First-principles data

HSE06@PBE gives ordered W0.5Mo0.5S0.25Se1.75 in P3m1, no. 156 ((0001) biaxial strain, ε_∥ = +1.5%, ε_⊥ = 0) a calculated direct gap E_g,dir of 1.024 eV.
GGA-PBEsol gives AuCd-type NbPt (+1.2% [010]/[001] shear strain) a calculated bandgap of 0.00 eV. When unstrained NbPt (phase not stated) is measured, the band gap is 0 eV (a metal, no gap).
MACE-MPA-0 (machine-learned potential) predicts that Co4PtNi3 in C2/m (-0.75% biaxial strain in the (100) plane) has an E(ε) − E(0) of 1.956 meV atom⁻¹ and an average in-plane normal stress (+ tensile, − compressive) of -3.638 GPa.
r²SCAN gives the yttrium carbide Y3C2 in R-3m, no. 166 (at 0.5 GPa) an average volume per atom of 21.3 Å^3/atom.
GGA-PBEsol predicts that ScRhIn5 intermetallic in P4/mmm, no. 123 (+1% uniaxial deformation along [100]) has a density of electronic states g(E) within roughly 0.2 eV on either side of the Fermi level of 0.333 states/eV per atom, an E(ε) − E(0) of 0.742 meV atom⁻¹ and a σ_uniaxial (tensile > 0) of 1.166 GPa.
rSCAN gives Ti6IrPt in Pm-3 (remark: doubtful: it includes the strain energy of another functional's geometry) an enthalpy of formation of -0.66 eV atom⁻¹.
r²SCAN predicts that AuS in P21/c has a unit-cell edge length a of 6.445 Å, a cell parameter along the b axis of 4.358 Å, a cell parameter along the c axis of 6.487 Å, a volumetric mass density of 9.130 g/cm³ and an angle β between the conventional lattice vectors a and c of 113.9 deg.
PET-OMat-S (machine-learned potential) predicts that Hf2CN in C2/m, no. 12 (at 4.5 GPa) has an average volume per atom of 11.9 Å^3/atom.
GGA-PBEsol predicts that Pb2ZrTiO6 in P4/mmm has a direction-averaged hole mass m_h (harmonic mean) of 0.433 m0.
BEEF-vdW predicts that FePd6Ni2 intermetallic in Fmmm, no. 69 (+2.4% biaxial strain parallel to (001)) has a density of electronic states g(E) within roughly 0.2 eV on either side of the Fermi level of 0.892 states/eV per atom, a DOS spin polarization near E_F of -59.15 % and a maximum spin magnetic moment on a single atom of 3.180 μ_B.
HSE predicts that FeMg6Ge2 in P-62m (-3% biaxial strain in the (11-20) plane) has a magnetic moment per atom of 0.31 μB/atom.
LDA predicts that VGa intermetallic in Cmcm, no. 63 has a density of electronic states g(E) within roughly 0.2 eV on either side of the Fermi level of 0.596 states/eV per atom and a mean Fermi velocity ⟨v_F⟩ of 2.859 10⁵ m/s.